First-principles data

formula & space group & method & remark & result \\
\hline
BrCl2Rb3 & P-3m1, #164 & GGA-PBEsol & without LO-TO splitting & highest Γ-point phonon frequency 148 cm^-1 \\
NbTaB2 & Pmc21 & PET-OMat-S (machine-learned potential) & - & E_f -0.79 eV per atom \\